First-principles data

According to transition-state theory on HSE06-D3(BJ)//r²SCAN+rVV10, 1,2-ethanedithiol adsorbed on methylated amorphous SiO2 with 2.8 × 10¹⁴ Si-CH3/cm² and 1.4 × 10¹⁴ OH/cm² (SiOCH model) (1.45 nm² cell, gas at 10 Pa) (remark: not checked against measurements; one patch of a glass that a learned potential made; the slab may have a lower form) has a log10 θeq of the intact molecule at 250 °C, neglecting reactions of -4.0.
According to transition-state theory on rev-vdW-DF2//r²SCAN+rVV10, MoCl5 adsorbed on a full inhibitor layer of butylamine (bound by BuNH2 → C4H10N* + ½ H2; 6.1 per nm²) on clean tungsten (110) surface (1.48 nm² cell, gas at 10 Pa) (remark: not checked against measurements; each molecule is taken to wait as the bound ion; the adsorbed precursor is ionized, so this holds only at about one per cell; with estimated vibrations) has a log10 θeq of the intact molecule at 400 °C, neglecting reactions of -4.0.
At the transition-state theory on r²SCAN+rVV10 level, dimethylbis(methylcyclopentadienyl)hafnium adsorbed on a full inhibitor layer of acetylacetone (enol) (bound by Hacac + NH2* → C5H7O2* + NH3; 3.4 per nm²) on a-Si3N4 with 4.3 NH2/nm² and 4.3 NH/nm² (1.16 nm² cell, gas at 10 Pa) (remark: not checked against measurements; one patch of a glass that a learned potential made; the slab has a lower form; with estimated vibrations) shows a log10 θeq of the intact molecule at 250 °C, neglecting reactions of -8.0.
At the transition-state theory on HSE06-D3(BJ)//r²SCAN+rVV10 level, WCl5 adsorbed on a full inhibitor layer of acetylacetone (enol) (bound by Hacac + OH* → C5H7O2* + H2O; 3.6 per nm²), less one molecule per cell, on amorphous Al2O3 with 7.2 OH per nm² (1.11 nm² cell, gas at 10 Pa) (remark: not checked against measurements; one patch of a glass that a learned potential made; the slab has a lower form; with estimated vibrations) shows a log10 θeq of the intact molecule at 400 °C, neglecting reactions of -5.5.
According to transition-state theory on r²SCAN+rVV10, H2O adsorbed on a full inhibitor layer of hexamethyldisilazane (bound by SiMe3(NHSiMe3) → Si2C6H18N* + ½ H2; 1.9 per nm²) on clean ruthenium (0001) surface (1.57 nm² cell, gas at 10 Pa) (remark: this method missed its lab check on layers' densities and losses) has a log10 θeq of the intact molecule at 250 °C, neglecting reactions of -7.6.